First-principles data

Q: What does DFT-HSE06 give for an O vacancy with added Cl near the interface of SiO2 on Si0.75Ge0.25(001) strained to Si (0.3 Å into the Si0.75Ge0.25 from interface 1) (remark: one site in one model; this method missed its lab check)?
A: The A_iso(29Si) of the atom with the highest spin population, q = 0 is -420.8 MHz.

Q: What does harmonic transition-state theory on RPBE//rev-vdW-DF2 give for the reaction Ni(CH2CHCH2)(Cp)* → Ni(cyclo[CCHCHCHCH])(CH2CHCH2)* + H* on Al-terminated Ni2Al3(10-11) (remark: an adsorbate's ring lies on the surface, and has nearly left its metal; the path may rise further; only an estimate, as no saddle converged)?
A: The log10 of the backward rate constant in site⁻¹ s⁻¹ at 300 °C and unit coverages is -7.5.

Task: estimate the LAK on r2SCAN geometries result for a Zn atom (bonded to 5 O; 3.14 Å from the defect) at interstitial H (charge -1; as H on metal; nearest metals Zn at 1.6 Å, Zn at 1.7 Å, Zn at 2.3 Å, Zn at 2.5 Å and Ga at 2.9 Å) in amorphous ternary oxide containing gallium and zinc in a mole ratio of 1 to 2 (remark: such values missed their lab check; a learned potential made the glass; usually not the lowest form at this charge).
Answer: zinc-67 quadrupolar coupling C_Q 15.1 MHz

Task: estimate the r2SCAN+rVV10//rev-vdW-DF2 result for SiH3 adsorbed on Si-terminated PtSi(011) (axes b < a < c) precovered with 3.8 CH2CHCH2 per nm² (1.58 nm² cell) (remark: the same calculation in rev-vdW-DF2 missed its lab check on clean surfaces).
Answer: E_form using SiH4 gas and H2 gas as references -0.51 eV and adsorption energy difference from the bare surface (positive if weaker) 0.54 eV

Q: What does DFT-PBEsol give for the band of the Mo-Cl stretch of Cl bonded to Mo (mixed with the In-O stretch of OH bonded to Ga and In; one mode per cell) at the reacting site before the step O-H* + O-MoO2Cl* → (O)2MoO2* + HCl (earlier: MoO2Cl2 binds at O-H and loses Cl as HCl) on amorphous InGaZnO4 with a surface OH density of 6.9 nm⁻² (1.2 nm² cell) (remark: not checked against measurements; one small patch, and a learned potential made the glass; less sure, as it couples to atoms that were held; rough, from few k-points)?
A: The infrared band strength per cell, summed over the two in-plane axes is 13 km/mol.

Q: What does DD-PBE0 on HSE06 geometries give for Cl on O's site next to interstitial H in monoclinic ZrO2 (P21/c) (charge +1, spin 1/2, on the O site with 3 Zr at a mean 2.09 Å, about C1 symmetry, nucleus: Cl with 3 Zr at 2.44 to 2.64 Å and 4 O at 2.65 to 2.81 Å, part of the defect, 2.44 Å from the atom with the most spin) (remark: this charge is never the stable one; the isotropic part lacks core polarization)?
A: The ³⁵Cl isotropic hyperfine coupling constant is -2.78 MHz and the anisotropic HFCC b for ³⁵Cl (A∥ = a_iso + 2b) is 0.90 MHz.

Task: estimate the DFT-HSE06 result for a substitutional Zr impurity at the Ba site (Zr_Ba) in rhombohedral TiBaO3 (remark: not converged with the cell's size).
Answer: zero-phonon line energy E_ZPL for capture of a hole by the defect with charge +1 3.50 eV, d_FC (hole capture, initial charge state +1) 0.88 eV, average vibrational quantum for hole capture by a center of charge +1 85 meV, lower limit on the Huang–Rhys factor for hole capture by a center of charge +1 10.3, classical NMP hole-capture barrier (initial charge state +1) 1.96 eV and PL peak position for radiative hole capture by the +1 charge state 2.62 eV

Task: estimate the TASK on r2SCAN geometries result for cubic BN (F-43m) with a 3.12% O fraction on the N sublattice (2.7×10²¹ cm⁻³) (periodic array of neutral dopants, at the undoped r2SCAN lattice, no spin-orbit coupling) (remark: the same calculation in HSE06 missed its lab check).
Answer: calculated band gap change of the undoped host at the same electron concentration in a jellium background -0.060 eV, m*_opt (undoped host + jellium, same electron concentration) 0.418 m_e and unscreened plasma frequency of the undoped host with the same number of electrons in a jellium background 2.96 eV

Q: What does DFT-r2SCAN give for H solute atom at the [001] symmetric tilt Σ5 (310) grain boundary in face-centred cubic Al (one solute atom per 1.01 nm²) (remark: this method missed its lab check)?
A: The minimum segregation energy over all sites, relative to an interstitial site in bulk Al (negative if bound) is -0.37 eV.

Task: estimate the DFT-r2SCAN result for CaO (Fm-3m, No. 225) (in shear on (111) along [11-2], other stresses relaxed) (remark: past the first instability in r2SCAN).
Answer: deformation energy (42% strain in shear) 512.7 meV/atom, deformation energy (45.5% strain in shear) 577.4 meV/atom, deformation energy (49% strain in shear) 641.7 meV/atom and deformation energy (52.5% strain in shear) 704.8 meV/atom

Q: What does ωB97M-V/C-PCM//B3LYP-D4 give for the aqueous cleavage of the Ge-O bond of Ge(GeH3)3-OH (a cluster model of germanium) by water (3 further explicit waters, in pure water, associative path) (remark: this method missed its lab check; in ωB97M-V/SMD it lies below a neighboring minimum, so is no barrier from that side)?
A: The free energy of activation from the separated reactants to the first transition state at 25 °C (Ge–O bond formation with 2 hydrogen transfers) is 109.6 kJ mol⁻¹ and the relative Gibbs energy of TS2 at 25 °C (Ge-O cleavage and 2 H transfers, separated reactants set to zero) is 108.9 kJ mol⁻¹.

Q: What does harmonic transition-state theory on rev-vdW-DF2 give for the surface step HCOOH* → HCO* + OH* on Mo (110) precovered by 2.3 (Cp) per nm² (1.75 nm² cell) (remark: this method missed its lab check on clean surfaces' barriers)?
A: The log10(k_f/s⁻¹) at 200 °C is 11.7, the log10(k_f/s⁻¹) at 300 °C is 12.0, the log10(k_f/s⁻¹) at 400 °C is 12.2 and the log10 of the backward rate constant in site⁻¹ s⁻¹ at 300 °C and unit coverages is -0.3.

Task: estimate the DD-r2SCAN result for a defect pair of a substitutional Mn impurity at the Ga site and a substitutional Mg impurity at the Ga site (Mn_Ga–Mg_Ga) in wurtzite GaN (P6_3mc, No. 186) (in its lowest form at each charge) (remark: not checked against measurements).
Answer: acceptor ionization energy (0/-) 1.53 eV, pressure derivative of the (0/-1) level position above the valence-band maximum 14 meV/GPa and d(E_C − E_T)/dp, 0/-1 level 23 meV/GPa

Q: What does RPBE give for P diffusion along the coincidence interface between Ru (0001) and the Ti-terminated (111) face of TiN (matched at 16:13 surface cells, rotated by 13.9°, TiN strained by 0.3% and 0.3%) (remark: the same calculation in r2SCAN missed its lab check; an idealized interface)?
A: The energy of substitutional P relative to the lowest-energy P configuration there is 0.00 eV, the relative energy of the substitutional P–vacancy pair on Ru sites, referenced to the most stable P state there is 1.29 eV and the ΔE_int for P (interstitial or interstitialcy, relative to the most stable P state there) is 1.98 eV.

Q: What does harmonic transition-state theory on RPBE//rev-vdW-DF2 give for RhH(CO)4* → Rh(CO)4* + H* on Rh(111) (remark: a ligand is bound by another atom than usual; it probably has a faster way to split)?
A: The log10 of the backward rate constant in site⁻¹ s⁻¹ at 300 °C and unit coverages is 6.4.

Q: What does binary-encounter-Bethe (BEB) theory on G0W0 levels//ωB97X-D3(BJ) give for gaseous NbF2Cl3 (name: trichlorodifluoroniobium) (remark: not checked against measurements)?
A: The electron-impact total ionization cross section (TICS) at 15 eV is 1.14 Å², the electron-impact total ionization cross section (TICS) at 20 eV is 4.74 Å², the electron-impact total ionization cross section (TICS) at 30 eV is 9.88 Å², the electron-impact total ionization cross section (TICS) at 50 eV is 14.4 Å², the electron-impact total ionization cross section (TICS) at 70 eV is 15.6 Å² and the electron-impact total ionization cross section (TICS) at 100 eV is 15.6 Å².

Task: estimate the HSE06 on r2SCAN geometries result for an O atom (bonded to 1 In and 3 Zn; 3.06 Å from the defect) at an O vacancy with one H 4.2 Å away (charge -1; as H on metal; the missing O was bonded to 2 In and 2 Zn; the metals nearest to the vacant site are In at 1.6 Å, Zn at 2.0 Å, Zn at 2.5 Å, In at 3.1 Å and Zn at 3.3 Å) in amorphous ternary oxide containing indium and zinc in a mole ratio of 1 to 2 (remark: such values missed their lab check; a learned potential made the glass; it may ionize in a larger cell; metals trap two of the electrons, and in HSE06 such forms are almost never as stable as charge +1).
Answer: oxygen-17 quadrupolar coupling C_Q -1.80 MHz

Q: What does DFT-HSE06 give for a defect pair of a substitutional Hf impurity at the La site and a substitutional Hf impurity at the La site (Hf_La–Hf_La) in hexagonal La2O3 (in its lowest form at each charge) (remark: its two charges lie on unlike sites or axes; not checked against measurements)?
A: The ε(2+/0) − E_v is 4.61 eV.

Q: What does DFT-HSE06 give for a substitutional Co impurity at the Zn site (Co_Zn) in cubic ZnS (net spin 3 μB at charge 0 and 2 μB at charge -1) (remark: such barriers missed their lab check, and real ones can be far lower)?
A: The classical activation energy for electron capture at charge 0, from the CC diagram is 0.01 eV and the Marcus barrier for electron capture in charge state 0 is 0.01 eV.

Task: estimate the DFT-r2SCAN result for a defect pair of Se at a substitutional site and B at a substitutional site (Se_Si–B_Si) in c-Si (net spin 0 μB at charge +1 and 1 μB at charge 0) (remark: from an extrapolated curve; such barriers missed their lab check, and real ones can be far lower).
Answer: classical activation energy for electron capture at charge +1, from the CC diagram 0.56 eV

Task: estimate the optB86b-vdW on r2SCAN geometries result for osmium impurity atoms dissolved in RhSi (Pnma, No. 62) (rich limits set by the pure elements or spontaneous vacancies, ignoring other compounds) (remark: not checked against measurements).
Answer: equilibrium activation energy for diffusion by the interstitial mechanism, relative to its most stable site (Rh-rich limit) 4.01 eV and equilibrium activation energy for diffusion by the interstitial mechanism, relative to its most stable site (Si-rich limit) 5.58 eV

Q: What does ωB97M-V/SMD//B3LYP-D4 with no outer waters give for [WO(C6H6O7)(OH)(H2O)] in aqueous solution (distorted octahedral, doublet, ligand bound by 1 alcohol OH and 2 carboxyl O, protonated at carboxyl O and coordinated alcohol O; ligand, in any protonation state: citrate)?
A: The net spin population (α − β) on W is 0.95.

Task: estimate the r2SCAN with a full core hole result for an O atom (neighbours Ga at 1.82 Å (which has 4 O), Ga at 1.93 Å (5 O), Zn at 2.01 Å (4 O); 1.91 Å from the defect) at an O vacancy (charge +2; the missing O was bonded to 2 Ga and 1 Zn; nearest metals Zn at 2.1 Å, Ga at 2.1 Å, Ga at 2.5 Å, Ga at 3.1 Å and Ga at 3.7 Å) in amorphous ternary oxide containing gallium and zinc in a mole ratio of 1 to 1 (remark: such values missed their lab check; a learned potential made the glass; includes a lasting rearrangement of the glass).
Answer: O K-edge onset energy relative to that of the same atom in the defect-free cell -0.11 eV and O K-edge XAS spectral centroid relative to that of the same atom in the absence of the defect 0.04 eV

Q: What does r2SCAN+rVV10 give for a surface Al atom (bonded to 3 O, and to Cl of the adsorbate; 0.2 Å below the adsorbate-free surface's top heavy atom) beside reacted ZrCl4 (split into Cl3Zr (on Al and O) and Cl (on Al)) on bare a-Al2O3 surface (coverage 0.90 per nm²) (remark: one small patch, and a learned potential made the glass; other products may be lower)?
A: The shortest Al–O bond length is 1.67 angstrom, the maximum Al–O bond length is 1.78 angstrom and the interatomic distance of the Al-Cl bond (substrate to adsorbate) is 2.30 angstrom.

Q: What does DFT-r2SCAN give for an O atom (bonded to 3 In and 1 Zn at 1.96 to 2.50 Å) in amorphous InGaZnO_x (In/Ga/Zn molar ratio 2/1/2) (defect-free, quenched sample 7) (remark: such values missed their lab check; a learned potential made the glass; the sign means little, as η is near 1)?
A: The oxygen-17 quadrupolar coupling C_Q is -1.20 MHz and the quadrupolar asymmetry is 0.93.

Task: estimate the ωB97X-D3(BJ) result for the gas-phase abstraction Rh(MeCp)(chd) + Br → Rh(cyclo[CH2CHCHCHCHCH])(MeCp) + HBr (chd: 1,3-cyclohexadiene).
Answer: bond length r(C–H) (reactant 1, reacting bond) 1.11 angstrom, Mayer bond order in reactant 1 of the C–H bond involved in the reaction 0.94, Hirshfeld charge of Rh in the first reactant 0.33 e and net atomic charge on the first reactant's reaction-site C from Hirshfeld population analysis -0.08 e

Task: estimate the rev-vdW-DF2 result for an ordered monolayer of the phosphonic acid C7H9O3P (R-PO(OH)2 → RPO3H* + H*, R = benzyl, H* on a surface anion) on adsorbate-free monoclinic WO3(001) surface (3.69 molecules per nm², 2 per cell) (remark: this kind of calculation missed its lab check; such tilts were far too large; protons moved, so the layer isn't quite the equation's product).
Answer: average inclination of the tails to the substrate normal 28 degrees

Q: What does PBEsol ΔSCF on r2SCAN+rVV10 geometries give for a C atom (in C2H6In; bonded to 3 H and In; one of 2 alike) of the adsorbed product of the step N-H* + InMe3 → N-InMe2* + CH4 on NH-terminated TiN(111) (1 ML of NH on the sites of the next N layer) (coverage 1.08 per nm²) (remark: not checked against measurements; an idealized termination; the product may have lower forms; the hole is probably overscreened in this small cell)?
A: The C 1s CLS (ref.: C bonded to 3 H and In in InMe3 gas, WF of adsorbate-free surface added) is -2.35 eV.

Task: estimate the r2SCAN ΔSCF on r2SCAN+rVV10 geometries result for a surface Hf atom (bonded to 6 O, and to Cl of the adsorbate; 3.2 Å below the adsorbate-free surface's top heavy atom) beside reacted SiMeCl3 (split into CH3Cl2Si (on O) and Cl (on Hf)) on a-HfO2 (6.7 OH/nm²) (coverage 0.84 per nm²) (remark: its lab check passed, but had no case like this; one small patch, and a learned potential made the glass; other products may be lower; less sure for a transition metal in a compound).
Answer: Hf 4f7/2 CLS relative to the substrate component 0.29 eV, initial-state contribution to the Hf 4f7/2 core-level shift relative to the substrate peak 0.25 eV and final-state contribution to the Hf 4f7/2 core-level shift relative to the substrate peak 0.04 eV

Q: What does r2SCAN + T-matrix and Boltzmann transport give for a substitutional Gd impurity at the C site (Gd_C) in 4H-SiC (4H polytype, quasi-cubic (k) C site, charge +2, 1 unpaired electron, Gd relaxed off the site, no free-carrier scattering, 1e20 defects/cm³) (remark: this method missed its lab check on dopants that give free carriers; the defect's scattering is probably a little low; leaves out scattering by the defect's spin or reorientation)?
A: The average phonon-defect relaxation rate 1/τ at 2 THz, force-constant change only is 1.1 ns⁻¹, the average phonon-defect relaxation rate 1/τ at 3 THz, force-constant change only is 18 ns⁻¹, the average phonon-defect relaxation rate 1/τ at 4 THz, force-constant change only is 210 ns⁻¹, the average phonon-defect relaxation rate 1/τ at 6 THz, force-constant change only is 120 ns⁻¹, the average phonon-defect relaxation rate 1/τ at 8 THz, force-constant change only is 210 ns⁻¹ and the average phonon-defect relaxation rate 1/τ at 12 THz, force-constant change only is 240 ns⁻¹.

Q: What does rev-vdW-DF2 give for the SiH2Cl2 adsorbate on the NiSi(111) slab with mixed Ni–Si termination and a pre-existing adlayer of 8.6 CO units per nm² (1.16 nm² cell) (remark: the surface itself rearranges)?
A: The total net Bader charge summed over the adsorbate atoms is 0.03 e, the Δφ on adsorption is -0.03 eV and the highest-frequency harmonic mode of the adsorbate is 2252 cm-1.

Q: What does ωB97X-D3(BJ) give for the gas-phase protolysis Pt(CH3)2CpCl + HCl → Pt(CH3)CpCl2 + CH4?
A: The new Pt–Cl bond length in the first product is 2.31 angstrom, the Mayer bond index for the Pt-Cl bond formed in the first product is 0.81, the Hirshfeld partial charge on the Pt atom of the first product is 0.51 e, the newly formed H–C bond distance in product 2 is 1.10 angstrom and the Mayer bond order of the new H-C bond in the second product is 1.00.